Relaxed structures from a DFT study of a Si dangling bond (backed by three Si) near the interface of SiO2 on Si(001) (model 3)

They can include metastable forms and reference structures, such as a clean host or a free molecule. Learned potentials proposed many of the starting structures, and made any amorphous part.

A reaction's end (ClH6O69Si133, net moment 1 μB), relaxed in r2SCAN under constraints:
209
Lattice="10.8886 0 0 0 10.8886 0 0.5359 0.1607 30.0152" pbc="T T T"
O 2.817 8.171 0.111
O 8.344 2.672 0.215
Si 1.667 7.081 0.587
Si 3.946 9.289 0.584
Si 1.297 1.273 0.743
Si 7.244 1.559 0.745
Si 4.388 4.138 0.65
Si 9.466 3.722 0.822
Si 9.221 9.144 0.914
Si 7.596 7.446 1.159
Si 2.823 5.424 1.872
Si 2.866 0.018 1.951
Si 5.692 2.784 2.038
Si 8.396 5.457 2.015
Si 0.161 8.183 2.018
Si 5.568 8.217 1.966
Si 8.282 10.889 2.142
Si 0.064 2.599 2.201
Si 4.25 1.389 3.319
Si 1.506 4.082 3.339
Si 4.23 6.767 3.289
Si 7.006 4.144 3.419
Si 9.749 6.778 3.409
Si 1.508 9.569 3.368
Si 6.844 9.564 3.433
Si 9.641 1.276 3.556
Si 2.879 2.732 4.692
Si 5.582 5.468 4.73
Si 2.883 8.159 4.67
Si 8.298 8.162 4.69
Si 5.546 0.063 4.779
Si 8.311 2.74 4.797
Si 0.207 5.427 4.77
Si 0.166 10.839 4.827
Si 1.523 1.375 6.098
Si 6.932 1.395 6.138
Si 4.231 4.091 6.083
Si 9.705 4.083 6.123
Si 1.552 6.816 6.097
Si 6.952 6.825 6.091
Si 4.202 9.531 6.083
Si 9.648 9.486 6.122
Si 8.318 5.448 7.444
Si 5.584 8.189 7.447
Si 0.162 2.715 7.478
Si 5.581 2.753 7.474
Si 2.892 5.456 7.465
Si 0.151 8.145 7.454
Si 2.856 10.889 7.456
Si 8.309 10.896 7.465
Si 4.216 1.377 8.799
Si 9.673 1.361 8.841
Si 1.528 4.081 8.819
Si 6.963 4.101 8.826
Si 4.246 6.823 8.836
Si 9.685 6.787 8.81
Si 1.49 9.527 8.814
Si 6.933 9.549 8.822
Si 8.306 8.154 10.135
Si 2.889 2.729 10.185
Si 8.308 2.734 10.201
Si 11.043 5.423 10.167
Si 5.617 5.46 10.191
Si 2.859 8.186 10.184
Si 5.564 10.932 10.164
Si 11.034 10.877 10.193
Si 1.532 1.357 11.532
Si 1.517 6.773 11.525
Si 9.639 9.497 11.507
Si 4.207 9.59 11.533
Si 6.893 1.401 11.553
Si 4.262 4.092 11.55
Si 9.693 4.089 11.558
Si 6.981 6.818 11.55
Si 10.974 8.085 12.839
Si 5.594 8.225 12.828
Si 8.227 10.847 12.818
Si 11.073 2.71 12.877
Si 2.921 5.453 12.902
Si 8.34 5.454 12.935
Si 5.582 2.777 12.995
Si 2.866 10.926 12.959
Si 9.607 1.315 14.081
Si 1.443 9.434 14.134
Si 1.576 4.06 14.242
Si 4.291 6.894 14.214
Si 9.68 6.792 14.345
Si 6.902 9.53 14.265
Si 4.22 1.414 14.389
Si 6.986 4.161 14.358
Si 10.899 10.753 15.39
Si 8.393 2.678 15.55
Si 2.823 8.176 15.53
Si 11.115 5.391 15.611
Si 8.281 8.202 15.649
Si 5.776 5.763 15.658
Si 5.596 10.906 15.686
Si 3.066 2.978 15.766
O 1.09 0.893 16.079
Si 10.13 3.641 16.804
Si 7.279 1.151 16.939
Si 4.23 4.635 16.877
Si 1.803 6.567 16.909
Si 4.009 9.638 16.892
Si 9.422 9.764 16.919
Si 0.847 1.999 17.238
O 2.36 2.601 17.258
Si 6.921 7.141 17.253
O 3.027 5.613 17.442
O 8.361 10.91 17.451
H 3.102 10.569 17.621
O 6.757 1.992 18.239
O 5.021 4.008 18.155
H 9.735 4.01 18.176
O 1.089 7.214 18.223
O 10.005 9 18.251
Si 5.382 8.542 18.383
O 0.34 1.175 18.537
Si 6.319 3.405 18.892
O 7.565 4.454 18.902
O 9.566 6.434 18.942
Si 10.623 7.675 18.964
Si 7.987 6.024 19.113
O 5.989 9.824 19.24
O 4.77 7.519 19.525
Si 10.929 1.209 20.121
O 5.856 3.126 20.4
O 9.333 1.148 20.456
O 11.03 8.107 20.47
O 0.669 2.584 20.66
O 7.703 6.336 20.695
Si 5.65 10.403 20.722
O 4.667 0.794 20.765
O 0.703 10.753 20.758
O 3.26 2.962 21.005
Si 4.556 7.668 21.13
Si 4.721 2.344 21.237
O 1.578 4.951 21.396
Si 10.928 9.421 21.408
O 7.038 10.888 21.366
O 3.034 7.248 21.475
O 4.909 9.203 21.535
Si 8.598 0.254 21.603
Si 1.78 3.331 21.555
O 9.35 9.71 21.663
O 5.511 6.687 21.98
Si 7.009 6.116 22.147
Si 2.332 6.053 22.311
O 6.979 4.559 22.608
O 5.208 2.526 22.776
O 0.776 9.147 22.811
O 8.761 1.018 23.011
O 1.519 2.8 23.056
O 3.47 5.211 23.099
O 7.736 6.957 23.323
O 1.368 6.677 23.439
Si 6.206 3.519 23.589
H 1.994 3.192 23.796
Si 0.672 8.032 23.971
O 10.041 7.67 24.289
Si 8.068 1.222 24.449
O 7.234 2.607 24.435
Si 3.907 5.098 24.642
O 5.349 4.383 24.66
Si 8.561 7.233 24.684
O 7.091 10.839 24.761
O 2.76 4.147 25.302
O 3.988 6.566 25.303
O 1.353 8.599 25.305
O 9.273 1.36 25.524
O 7.94 8.477 25.522
O 8.62 5.863 25.566
O 5.407 8.815 25.688
Si 6.823 9.618 25.804
H 2.784 10.602 25.909
O 0.723 2.654 26.117
Si 4.521 7.641 26.394
Si 2.127 9.414 26.462
Si 10.125 2.192 26.611
Si 1.988 3.544 26.59
O 9.333 3.574 26.924
Si 8.907 5.144 26.991
O 3.245 8.386 27.066
O 6.877 10.355 27.256
O 3.01 2.586 27.391
O 5.144 4.143 27.416
O 1.581 4.794 27.52
O 5.383 6.785 27.473
O 1.062 9.898 27.595
O 10.125 5.963 27.716
O 5.281 1.463 27.8
O 7.526 5.175 27.824
O 10.34 1.155 27.859
Si 4.46 2.819 28.06
Si 5.954 5.392 28.076
Si 6.126 0.247 28.455
Si 0.551 5.494 28.547
Cl 7.89 7.965 28.468
H 8.887 8.875 28.631
Si 11.028 10.768 28.594
O 5.133 10.126 29.25
O 1.352 6.693 29.291
O 9.917 9.742 29.272
O 7.212 0.901 29.458
O 4.347 3.14 29.643
O 10.945 4.385 29.605
O 5.715 5.373 29.687
H 2.32 2.384 29.761
O 0.946 0.339 29.903

A reaction's end (ClH6O69Si133, net moment 1 μB), relaxed in r2SCAN:
209
Lattice="10.8886 0 0 0 10.8886 0 0.5359 0.1607 30.0152" pbc="T T T"
O 2.834 8.185 0.143
O 8.344 2.698 0.229
Si 4.425 4.112 0.62
Si 1.676 7.089 0.588
Si 3.952 9.312 0.613
Si 7.259 1.564 0.747
Si 1.333 1.345 0.765
Si 9.465 3.753 0.828
Si 7.53 7.486 0.902
Si 9.246 9.178 0.857
Si 2.839 5.411 1.844
Si 2.868 0.044 1.976
Si 5.706 2.786 2.049
Si 8.361 5.515 1.953
Si 0.165 8.208 2.009
Si 5.58 8.236 1.997
Si 8.304 10.893 2.14
Si 0.04 2.617 2.223
Si 4.258 1.403 3.335
Si 1.503 4.1 3.332
Si 4.228 6.765 3.282
Si 7.011 4.176 3.4
Si 9.738 6.801 3.383
Si 1.507 9.584 3.374
Si 6.852 9.598 3.447
Si 9.629 1.291 3.573
Si 2.874 2.749 4.698
Si 5.579 5.475 4.729
Si 2.88 8.163 4.667
Si 8.298 8.18 4.702
Si 5.546 0.07 4.798
Si 8.3 2.766 4.798
Si 0.179 5.445 4.753
Si 0.164 10.853 4.832
Si 1.522 1.387 6.102
Si 6.928 1.414 6.144
Si 4.228 4.103 6.087
Si 9.7 4.095 6.125
Si 1.534 6.828 6.086
Si 6.947 6.833 6.091
Si 4.197 9.531 6.088
Si 9.65 9.502 6.127
Si 8.312 5.458 7.448
Si 0.158 2.725 7.48
Si 5.571 2.763 7.482
Si 2.879 5.466 7.459
Si 0.144 8.153 7.458
Si 5.58 8.195 7.453
Si 2.851 10.895 7.458
Si 8.304 10.909 7.468
Si 4.209 1.382 8.804
Si 9.669 1.37 8.845
Si 1.523 4.09 8.821
Si 6.957 4.109 8.831
Si 4.235 6.829 8.836
Si 9.68 6.796 8.815
Si 1.484 9.535 8.818
Si 6.928 9.559 8.825
Si 8.299 8.162 10.138
Si 2.881 2.735 10.188
Si 8.302 2.74 10.205
Si 11.037 5.429 10.171
Si 5.606 5.465 10.193
Si 2.853 8.192 10.187
Si 5.557 10.938 10.169
Si 11.027 10.884 10.196
Si 1.525 1.362 11.536
Si 1.511 6.778 11.528
Si 6.972 6.823 11.55
Si 9.633 9.503 11.51
Si 4.2 9.594 11.537
Si 6.887 1.405 11.557
Si 4.255 4.095 11.554
Si 9.688 4.094 11.561
Si 10.967 8.089 12.842
Si 5.587 8.228 12.831
Si 8.219 10.849 12.822
Si 11.065 2.713 12.88
Si 2.914 5.457 12.905
Si 8.331 5.458 12.935
Si 5.574 2.779 13
Si 2.859 10.93 12.962
Si 9.6 1.317 14.084
Si 1.436 9.437 14.137
Si 1.57 4.061 14.244
Si 4.286 6.896 14.217
Si 9.671 6.796 14.346
Si 6.894 9.53 14.27
Si 4.212 1.415 14.394
Si 6.978 4.163 14.359
Si 10.891 10.754 15.394
Si 2.817 8.178 15.531
Si 8.384 2.679 15.552
Si 11.107 5.393 15.609
Si 5.771 5.763 15.662
Si 8.272 8.202 15.655
Si 5.587 10.905 15.691
Si 3.058 2.979 15.77
O 1.082 0.898 16.078
Si 10.12 3.645 16.803
Si 7.27 1.151 16.942
Si 4.224 4.635 16.88
Si 1.795 6.567 16.905
Si 4.003 9.633 16.899
Si 9.415 9.764 16.924
Si 0.835 2.003 17.238
O 2.349 2.604 17.262
Si 6.917 7.135 17.26
O 3.02 5.614 17.44
O 8.354 10.91 17.453
H 3.095 10.564 17.627
O 6.746 1.991 18.24
O 5.014 4.01 18.158
H 9.724 4.016 18.174
O 1.079 7.215 18.216
O 9.995 8.998 18.254
Si 5.373 8.529 18.391
O 11.208 1.177 18.531
Si 6.307 3.401 18.9
O 7.554 4.449 18.915
O 9.561 6.431 18.945
Si 10.617 7.672 18.965
Si 7.983 6.017 19.125
O 5.979 9.81 19.247
O 4.763 7.502 19.53
Si 10.918 1.204 20.118
O 5.836 3.111 20.401
O 9.324 1.136 20.461
O 11.035 8.102 20.467
O 0.657 2.579 20.656
O 7.709 6.327 20.709
Si 5.647 10.38 20.734
O 0.703 10.75 20.742
O 4.665 0.771 20.782
O 3.246 2.934 21.021
Si 4.555 7.64 21.138
Si 4.712 2.324 21.248
O 1.568 4.942 21.383
Si 10.94 9.419 21.404
O 7.04 10.86 21.371
O 3.03 7.233 21.485
O 4.918 9.173 21.546
Si 8.597 0.236 21.61
Si 1.765 3.323 21.557
O 9.362 9.699 21.667
O 5.505 6.643 21.976
Si 7.009 6.087 22.158
Si 2.312 6.04 22.311
O 7.001 4.524 22.606
O 5.208 2.51 22.782
O 0.809 9.151 22.795
O 8.75 0.998 23.018
O 1.487 2.804 23.059
O 3.441 5.183 23.096
O 7.713 6.932 23.345
O 1.332 6.667 23.427
Si 6.217 3.494 23.592
H 1.97 3.181 23.802
Si 0.664 8.039 23.956
O 10.009 7.74 24.233
Si 8.087 1.195 24.47
O 7.22 2.564 24.452
O 5.364 4.39 24.64
Si 3.914 5.091 24.629
Si 8.575 7.206 24.686
O 7.158 10.787 24.826
O 2.795 4.135 25.322
O 3.983 6.575 25.253
O 1.344 8.581 25.3
O 9.314 1.365 25.509
O 8.735 5.818 25.519
O 7.909 8.361 25.613
O 5.404 8.817 25.676
H 2.825 10.565 25.823
Si 6.844 9.562 25.851
O 0.768 2.639 26.105
Si 4.516 7.632 26.361
Si 2.147 9.414 26.429
Si 10.169 2.183 26.602
Si 2.021 3.528 26.604
O 9.384 3.562 26.924
Si 8.949 5.124 26.968
O 3.247 8.373 27.046
H 9.971 8.48 27.043
O 6.901 10.238 27.329
O 3.038 2.568 27.415
O 5.168 4.122 27.394
O 5.366 6.755 27.426
O 1.592 4.776 27.531
O 1.133 9.954 27.571
O 5.335 1.426 27.736
O 7.536 5.156 27.735
O 10.127 5.952 27.746
O 10.368 1.17 27.857
Si 4.515 2.782 28.032
Si 5.976 5.386 28.039
Si 6.153 0.225 28.462
Si 0.57 5.493 28.554
Si 11.089 10.797 28.588
Cl 7.709 7.798 28.891
O 1.371 6.7 29.288
O 10.013 9.809 29.298
O 5.126 10.164 29.287
O 7.221 0.919 29.46
O 4.457 3.07 29.626
O 10.977 4.393 29.63
O 5.746 5.348 29.655
O 1.091 0.439 29.819
H 2.392 2.556 29.907

A reaction's end (ClH5O69Si133), relaxed in r2SCAN:
208
Lattice="10.8886 0 0 0 10.8886 0 0.5359 0.1607 30.0152" pbc="T T T"
O 2.827 8.182 0.139
O 8.333 2.698 0.226
Si 4.415 4.113 0.617
Si 1.667 7.089 0.584
Si 3.945 9.309 0.612
Si 1.322 1.327 0.746
Si 7.249 1.565 0.748
Si 9.453 3.755 0.82
Si 7.518 7.482 0.9
Si 9.23 9.177 0.851
Si 2.83 5.41 1.84
Si 2.859 0.042 1.971
Si 5.696 2.785 2.047
Si 8.351 5.513 1.952
Si 0.153 8.208 2.002
Si 5.571 8.234 1.995
Si 8.294 10.892 2.138
Si 10.922 2.61 2.204
Si 4.249 1.401 3.331
Si 1.493 4.093 3.322
Si 4.219 6.763 3.28
Si 7 4.174 3.398
Si 9.729 6.8 3.378
Si 1.497 9.582 3.368
Si 6.844 9.595 3.444
Si 9.623 1.291 3.565
Si 2.865 2.747 4.694
Si 0.171 5.441 4.746
Si 5.57 5.473 4.727
Si 2.87 8.161 4.663
Si 8.29 8.178 4.699
Si 5.537 0.068 4.795
Si 8.293 2.764 4.793
Si 0.156 10.853 4.826
Si 1.514 1.385 6.099
Si 6.921 1.412 6.139
Si 4.218 4.101 6.083
Si 9.692 4.093 6.12
Si 1.525 6.824 6.08
Si 6.939 6.832 6.089
Si 4.187 9.529 6.085
Si 9.642 9.502 6.123
Si 8.304 5.456 7.444
Si 5.572 8.194 7.45
Si 0.15 2.724 7.476
Si 5.563 2.761 7.477
Si 2.871 5.464 7.456
Si 0.136 8.151 7.453
Si 2.843 10.893 7.455
Si 8.296 10.907 7.464
Si 4.202 1.381 8.8
Si 9.661 1.368 8.841
Si 1.515 4.088 8.818
Si 6.949 4.107 8.827
Si 4.227 6.827 8.832
Si 9.672 6.794 8.811
Si 1.477 9.532 8.814
Si 6.92 9.557 8.821
Si 8.291 8.16 10.135
Si 2.874 2.733 10.185
Si 8.294 2.739 10.201
Si 11.03 5.428 10.167
Si 5.599 5.464 10.189
Si 2.845 8.19 10.184
Si 5.55 10.936 10.166
Si 11.02 10.882 10.192
Si 1.518 1.36 11.532
Si 1.504 6.776 11.525
Si 6.965 6.821 11.547
Si 9.626 9.501 11.507
Si 4.193 9.592 11.534
Si 6.88 1.404 11.554
Si 4.248 4.093 11.55
Si 9.68 4.092 11.558
Si 10.96 8.087 12.839
Si 5.58 8.226 12.828
Si 8.212 10.847 12.819
Si 11.058 2.711 12.877
Si 2.908 5.454 12.902
Si 8.324 5.457 12.933
Si 5.567 2.777 12.997
Si 2.852 10.928 12.96
Si 9.594 1.314 14.08
Si 1.43 9.434 14.134
Si 1.564 4.059 14.242
Si 4.281 6.893 14.215
Si 9.665 6.793 14.344
Si 6.888 9.528 14.268
Si 4.206 1.413 14.391
Si 6.972 4.161 14.357
Si 10.885 10.752 15.391
Si 8.379 2.676 15.548
Si 2.812 8.175 15.528
Si 11.101 5.39 15.608
Si 5.765 5.761 15.661
Si 8.267 8.2 15.653
Si 5.581 10.903 15.69
Si 3.052 2.976 15.768
O 1.076 0.897 16.073
Si 10.114 3.642 16.801
Si 7.265 1.15 16.94
Si 4.219 4.633 16.879
Si 1.79 6.564 16.903
Si 3.996 9.631 16.897
Si 9.409 9.763 16.921
Si 0.83 1.999 17.236
O 2.343 2.601 17.259
Si 6.912 7.134 17.26
O 3.014 5.612 17.438
O 8.348 10.909 17.451
H 3.087 10.562 17.623
O 6.745 1.992 18.239
O 5.01 4.008 18.158
H 9.716 4.011 18.172
O 1.075 7.213 18.214
O 9.99 8.996 18.253
Si 5.368 8.528 18.387
O 11.204 1.169 18.527
Si 6.304 3.401 18.899
O 7.55 4.451 18.918
O 9.556 6.429 18.945
Si 10.613 7.67 18.963
Si 7.979 6.019 19.13
O 5.976 9.808 19.244
O 4.76 7.5 19.526
Si 10.916 1.197 20.114
O 5.835 3.111 20.401
O 9.323 1.13 20.46
O 11.03 8.099 20.465
O 0.657 2.572 20.65
O 7.711 6.33 20.716
Si 5.647 10.376 20.733
O 0.703 10.745 20.741
O 4.667 0.768 20.783
O 3.246 2.926 21.021
Si 4.551 7.638 21.134
Si 4.713 2.321 21.248
O 1.571 4.934 21.37
Si 10.939 9.414 21.404
O 7.04 10.852 21.371
O 3.026 7.23 21.479
O 4.916 9.169 21.543
Si 8.597 0.233 21.611
Si 1.764 3.316 21.552
O 9.363 9.697 21.673
O 5.5 6.639 21.972
Si 7.005 6.092 22.164
Si 2.312 6.033 22.3
O 7.003 4.529 22.613
O 5.211 2.51 22.782
O 0.809 9.142 22.795
O 8.748 0.999 23.017
O 1.481 2.802 23.055
O 3.442 5.18 23.088
O 1.324 6.651 23.413
O 7.694 6.947 23.355
Si 6.216 3.494 23.594
H 1.962 3.181 23.798
Si 0.661 8.022 23.949
O 10.008 7.724 24.23
Si 8.087 1.194 24.47
O 7.217 2.561 24.454
O 5.36 4.388 24.64
Si 3.912 5.093 24.623
Si 8.571 7.206 24.691
O 7.166 10.781 24.828
O 3.984 6.579 25.244
O 2.788 4.144 25.318
O 1.344 8.551 25.296
O 9.315 1.367 25.509
O 8.718 5.81 25.513
O 7.944 8.369 25.639
O 5.424 8.805 25.674
H 2.783 10.567 25.835
Si 6.859 9.557 25.859
O 0.767 2.64 26.1
Si 4.52 7.631 26.357
Si 2.127 9.397 26.428
Si 10.171 2.184 26.602
Si 2.019 3.531 26.6
O 9.389 3.565 26.928
Si 8.947 5.125 26.964
O 3.252 8.377 27.039
O 6.902 10.24 27.333
O 3.038 2.571 27.404
O 5.174 4.116 27.393
O 5.364 6.747 27.421
O 1.587 4.775 27.531
O 1.08 9.902 27.557
O 5.327 1.422 27.739
O 7.539 5.153 27.741
O 10.129 5.971 27.722
O 10.374 1.166 27.853
Si 4.511 2.781 28.03
Si 5.978 5.382 28.038
Si 6.147 0.223 28.464
Si 0.561 5.5 28.543
Si 11.073 10.777 28.579
Cl 7.704 7.792 28.889
O 1.365 6.702 29.281
O 9.984 9.805 29.29
O 5.121 10.159 29.285
O 7.211 0.917 29.463
O 4.441 3.073 29.623
O 10.952 4.405 29.617
O 5.741 5.345 29.654
O 1.094 0.403 29.805
H 2.374 2.531 29.876

A reaction's end (ClH6O69Si133, net moment 1 μB), relaxed in HSE06:
209
Lattice="10.8886 0 0 0 10.8886 0 0.5359 0.1607 30.0152" pbc="T T T"
O 2.831 8.172 0.147
O 8.339 2.689 0.245
Si 4.407 4.123 0.648
Si 1.691 7.072 0.618
Si 3.943 9.291 0.649
Si 1.293 1.253 0.776
Si 7.249 1.573 0.781
Si 9.46 3.736 0.855
Si 7.537 7.466 1.042
Si 9.214 9.115 1.102
Si 2.851 5.418 1.879
Si 8.378 5.485 1.999
Si 5.561 8.242 2.032
Si 2.85 10.892 1.996
Si 5.684 2.78 2.058
Si 0.19 8.161 2.067
Si 8.28 0.028 2.189
Si 0.063 2.605 2.211
Si 4.237 1.392 3.337
Si 1.516 4.082 3.34
Si 4.228 6.766 3.315
Si 6.998 4.162 3.415
Si 9.736 6.776 3.424
Si 1.509 9.561 3.414
Si 6.843 9.592 3.476
Si 9.647 1.297 3.586
Si 2.873 2.737 4.698
Si 5.578 5.468 4.741
Si 2.884 8.148 4.69
Si 8.297 8.171 4.687
Si 5.524 0.071 4.798
Si 8.298 2.762 4.793
Si 0.193 5.411 4.761
Si 0.159 10.842 4.843
Si 1.52 1.38 6.103
Si 6.923 1.408 6.132
Si 4.223 4.093 6.085
Si 9.697 4.082 6.126
Si 1.533 6.809 6.09
Si 6.95 6.832 6.09
Si 4.192 9.528 6.096
Si 9.638 9.489 6.121
Si 8.312 5.452 7.436
Si 0.139 8.142 7.442
Si 5.578 8.19 7.445
Si 0.152 2.715 7.474
Si 5.571 2.757 7.469
Si 2.877 5.454 7.456
Si 2.847 10.89 7.455
Si 8.295 10.901 7.451
Si 4.209 1.379 8.79
Si 9.66 1.36 8.829
Si 1.517 4.082 8.81
Si 6.955 4.103 8.814
Si 4.232 6.823 8.822
Si 9.676 6.79 8.801
Si 1.477 9.526 8.802
Si 6.925 9.554 8.811
Si 8.296 8.158 10.118
Si 2.879 2.729 10.169
Si 8.296 2.734 10.186
Si 11.034 5.427 10.153
Si 5.605 5.461 10.172
Si 2.846 8.187 10.169
Si 5.555 10.934 10.152
Si 11.021 10.876 10.175
Si 1.521 1.355 11.509
Si 6.883 1.402 11.54
Si 4.252 4.093 11.529
Si 9.681 4.091 11.536
Si 1.506 6.776 11.511
Si 6.968 6.821 11.527
Si 9.629 9.498 11.489
Si 4.194 9.591 11.513
Si 11.062 2.711 12.845
Si 10.963 8.09 12.821
Si 5.58 8.226 12.802
Si 8.217 10.843 12.799
Si 2.914 5.454 12.879
Si 8.325 5.457 12.906
Si 2.854 10.927 12.936
Si 5.567 2.777 12.975
Si 9.602 1.317 14.05
Si 1.434 9.44 14.115
Si 1.564 4.057 14.207
Si 4.283 6.896 14.19
Si 6.885 9.527 14.241
Si 6.97 4.166 14.327
Si 9.661 6.796 14.316
Si 4.204 1.413 14.366
Si 10.881 10.754 15.367
Si 8.38 2.679 15.504
Si 2.817 8.177 15.503
Si 11.105 5.394 15.562
Si 5.765 5.763 15.636
Si 8.251 8.191 15.627
Si 3.042 2.976 15.737
Si 5.583 10.906 15.659
O 1.056 0.876 16.095
Si 10.11 3.653 16.75
Si 4.213 4.632 16.843
Si 7.269 1.158 16.9
Si 1.789 6.562 16.865
Si 4.005 9.633 16.87
Si 9.394 9.758 16.877
Si 0.819 2.016 17.218
O 2.333 2.608 17.224
Si 6.905 7.132 17.247
O 3.01 5.611 17.401
O 8.345 10.912 17.408
H 3.096 10.564 17.594
O 5.014 4.014 18.118
H 9.697 4.042 18.111
O 6.754 2.01 18.194
O 1.061 7.204 18.172
O 9.987 8.992 18.202
Si 5.367 8.536 18.373
O 11.193 1.243 18.542
Si 6.303 3.409 18.864
O 7.545 4.46 18.909
O 9.55 6.444 18.941
Si 10.611 7.678 18.924
Si 7.978 6.024 19.12
O 5.971 9.815 19.233
O 4.76 7.519 19.521
Si 10.909 1.237 20.123
O 5.823 3.113 20.362
O 11.044 8.13 20.415
O 9.321 1.165 20.483
O 0.648 2.596 20.693
O 7.719 6.326 20.713
Si 5.644 10.389 20.714
O 0.694 10.773 20.725
O 4.662 0.779 20.764
O 3.242 2.94 21.018
Si 4.56 7.659 21.126
Si 4.71 2.331 21.22
O 1.578 4.95 21.41
Si 10.934 9.433 21.361
O 7.036 10.866 21.355
O 3.042 7.24 21.481
O 4.911 9.192 21.534
Si 8.592 0.234 21.6
Si 1.772 3.331 21.573
O 9.356 9.7 21.622
O 5.522 6.682 21.971
Si 7.016 6.111 22.16
Si 2.325 6.059 22.317
O 6.985 4.553 22.62
O 5.217 2.518 22.749
O 0.786 9.16 22.762
O 8.745 0.947 23.034
O 1.517 2.81 23.077
O 3.455 5.217 23.112
O 1.346 6.697 23.426
O 7.718 6.951 23.359
Si 6.208 3.496 23.577
H 1.981 3.212 23.815
Si 0.662 8.065 23.935
O 10.019 7.754 24.251
O 7.22 2.562 24.42
Si 8.079 1.195 24.471
O 5.343 4.35 24.647
Si 3.919 5.096 24.641
Si 8.582 7.228 24.695
O 7.151 10.803 24.874
O 2.768 4.177 25.328
O 4.031 6.567 25.28
O 1.342 8.636 25.27
O 9.306 1.391 25.511
O 8.74 5.844 25.534
O 7.95 8.394 25.644
O 5.429 8.809 25.73
Si 6.857 9.571 25.892
H 2.815 10.601 25.893
O 0.769 2.649 26.12
Si 4.531 7.623 26.397
Si 2.145 9.413 26.428
Si 10.165 2.21 26.593
Si 2.023 3.545 26.612
O 9.389 3.586 26.93
Si 8.96 5.151 26.98
O 3.236 8.365 27.033
O 3.06 2.58 27.38
O 5.21 4.109 27.422
O 6.911 10.246 27.374
O 5.363 6.754 27.48
O 1.588 4.764 27.564
O 1.088 9.908 27.575
O 10.149 5.979 27.739
O 10.371 1.162 27.837
O 5.322 1.431 27.816
O 7.552 5.195 27.75
Si 4.507 2.798 28.064
Si 5.991 5.381 28.073
Si 6.146 0.222 28.516
Si 0.567 5.493 28.581
Si 11.088 10.805 28.563
H 9.294 9.235 28.748
Cl 7.766 7.806 28.963
O 1.376 6.686 29.319
O 9.942 9.76 29.265
O 5.131 10.149 29.327
O 7.234 0.899 29.497
O 4.355 3.133 29.638
O 10.937 4.402 29.637
O 5.771 5.329 29.683
H 2.354 2.318 29.771
O 0.924 0.323 29.918
